Calculated properties

Q: What does r2SCAN give for Sr2In2Al in C2/m?
A: The Sr 4d partial density of states at the Fermi level per eV per Sr atom is 0.36, the In 5s partial density of states at the Fermi level per eV per In atom is 0.029, the In 5p partial density of states at the Fermi level per eV per In atom is 0.49 and the Al 3p partial density of states at the Fermi level per eV per Al atom is 0.22.

Task: estimate the r2SCAN+U result for Sr4NiSb3O12 in Im-3m.
Answer: Sr 4d partial density of states at the Fermi level per eV per Sr atom 0.003, Ni 3d partial density of states at the Fermi level per eV per Ni atom 0.43, Sb 5s partial density of states at the Fermi level per eV per Sb atom 0.25, Sb 5p partial density of states at the Fermi level per eV per Sb atom 0.029 and O 2p partial density of states at the Fermi level per eV per O atom 0.052

Q: What does r2SCAN give for Y3Au4Ga4 in Immm?
A: The Y 4d partial density of states at the Fermi level per eV per Y atom is 0.60, the Au 5d partial density of states at the Fermi level per eV per Au atom is 0.081, the Ga 4s partial density of states at the Fermi level per eV per Ga atom is 0.053 and the Ga 4p partial density of states at the Fermi level per eV per Ga atom is 0.35.

Task: estimate the r2SCAN result for Zr4InSi in P4/mcc.
Answer: Zr 4d partial density of states at the Fermi level per eV per Zr atom 0.94, In 5s partial density of states at the Fermi level per eV per In atom 0.022, In 5p partial density of states at the Fermi level per eV per In atom 0.37 and Si 3p partial density of states at the Fermi level per eV per Si atom 0.14

Task: estimate the r2SCAN result for La3Mg4Zn4 in Immm.
Answer: La 5d partial density of states at the Fermi level per eV per La atom 1.54, La 4f partial density of states at the Fermi level per eV per La atom 0.13 and Zn 3d partial density of states at the Fermi level per eV per Zn atom 0.008

Task: estimate the r2SCAN result for LaPd2AsP in P4/nmm.
Answer: La 5d partial density of states at the Fermi level per eV per La atom 0.31, La 4f partial density of states at the Fermi level per eV per La atom 0.080, Pd 4d partial density of states at the Fermi level per eV per Pd atom 0.25, As 4s partial density of states at the Fermi level per eV per As atom 0.029, As 4p partial density of states at the Fermi level per eV per As atom 0.24 and P 3p partial density of states at the Fermi level per eV per P atom 0.36

Q: What does r2SCAN give for NaBi6O4(AsO4)4 in P-1?
A: The Bi 6s partial density of states at the Fermi level per eV per Bi atom is 0.25, the Bi 6p partial density of states at the Fermi level per eV per Bi atom is 0.092, the As 4s partial density of states at the Fermi level per eV per As atom is 0.001, the As 4p partial density of states at the Fermi level per eV per As atom is 0.012 and the O 2p partial density of states at the Fermi level per eV per O atom is 0.37.

Q: What does r2SCAN give for Ce3Ru4Al12 in P63/mmc?
A: The Ce 5d partial density of states at the Fermi level per eV per Ce atom is 0.47, the Ce 4f partial density of states at the Fermi level per eV per Ce atom is 1.27, the Ru 4d partial density of states at the Fermi level per eV per Ru atom is 0.24 and the Al 3p partial density of states at the Fermi level per eV per Al atom is 0.13.

Task: estimate the r2SCAN result for Cu2PdSe3 in C2/m.
Answer: Cu 3d partial density of states at the Fermi level per eV per Cu atom 0.42, Pd 4d partial density of states at the Fermi level per eV per Pd atom 0.60 and Se 4p partial density of states at the Fermi level per eV per Se atom 0.83

Task: estimate the r2SCAN result for MgPd7Si2 in I4/mmm.
Answer: Pd 4d partial density of states at the Fermi level per eV per Pd atom 0.14 and Si 3p partial density of states at the Fermi level per eV per Si atom 0.26

Task: estimate the r2SCAN result for La12Co6Al in Im-3.
Answer: La 5d partial density of states at the Fermi level per eV per La atom 0.62, La 4f partial density of states at the Fermi level per eV per La atom 0.071, Co 3d partial density of states at the Fermi level per eV per Co atom 0.71 and Al 3p partial density of states at the Fermi level per eV per Al atom 0.87

Task: estimate the r2SCAN result for TaRhB3 in Cmcm.
Answer: Ta 5d partial density of states at the Fermi level per eV per Ta atom 0.42, Rh 4d partial density of states at the Fermi level per eV per Rh atom 0.34 and B 2p partial density of states at the Fermi level per eV per B atom 0.074